First-principles data

Within DD-PBE0 on HSE06 geometries, Mn on Hf's site in monoclinic HfO2 (space group P21/c) (charge +1, spin 2, about C1 symmetry, nucleus: O with 1 Mn at 2.07 Å and 3 Hf at 2.20 to 2.54 Å, 2.07 Å from the atom with the most spin) (remark: the ground state is unsure) is found to have a ¹⁷O A_iso of -3.62 MHz, a ¹⁷O dipolar hyperfine coupling T (A∥ = a_iso + 2T) of -4.07 MHz, a CQ(¹⁷O) of -2.91 MHz and an atomic spin population (Voronoi partitioning) of 0.082 electrons.
Within r2SCAN on HSE06 geometries, a Cu interstitial paired with substitutional B on the Si site in alpha-quartz SiO2 (charge -1, spin 1/2, about C2 symmetry, nucleus: O with 2 Si at 1.59 to 1.65 Å, 3.57 Å from the atom with the most spin, mean of 2 alike) (remark: this charge is never the stable one; in a test radical the isotropic part was over 25% off the all-electron value) is found to have a ¹⁷O A_iso of -10.5 MHz and a ¹⁷O dipolar hyperfine coupling T (A∥ = a_iso + 2T) of -1.92 MHz.
Within PBEsol on HSE06 geometries, an O vacancy in corundum (Al2O3) (charge -1, spin 1/2, about C1 symmetry, nucleus: O with 4 Al at 1.84 to 2.04 Å, 2.04 Å from the atom with the most spin) (remark: this charge is never the stable one) is found to have a ¹⁷O A_iso of -52.7 MHz, a ¹⁷O dipolar hyperfine coupling T (A∥ = a_iso + 2T) of -5.44 MHz, a CQ(¹⁷O) of 2.50 MHz and an atomic spin population (Voronoi partitioning) of 0.048 electrons.
Substitutional La on the Zr site in hafnium zirconium oxide HfZrO4 (space group Pc) (polar orthorhombic phase, Hf and Zr in alternate (001) planes, charge +1, spin 1, about C1 symmetry, nucleus: O with 1 O at 2.08 Å, 2 Hf at 2.20 to 2.31 Å and 2 Zr at 2.22 to 2.27 Å, 6.4 Å from the atom with the most spin) was studied in r2SCAN on HSE06 geometries (remark: a lower, rearranged state exists; the defect's images may have set the spin's place; in a test radical the isotropic part was over 25% off the all-electron value), where its ¹⁷O A_iso equals -42.5 MHz and its ¹⁷O dipolar hyperfine coupling T (A∥ = a_iso + 2T) equals -30.7 MHz.
Substitutional N on the O site in zincite (ZnO) (charge 0, spin 1/2, about Cs symmetry, nucleus: O with 4 Zn at 1.97 to 1.99 Å, 3.21 Å from the atom with the most spin, mean of 4 alike) was studied in PBEsol on HSE06 geometries (remark: its structure isn't quite that of the measured centre), where its ¹⁷O A_iso equals -2.32 MHz, its ¹⁷O dipolar hyperfine coupling T (A∥ = a_iso + 2T) equals -4.11 MHz, its CQ(¹⁷O) equals 0.27 MHz and its atomic spin population (Voronoi partitioning) equals 0.023 electrons.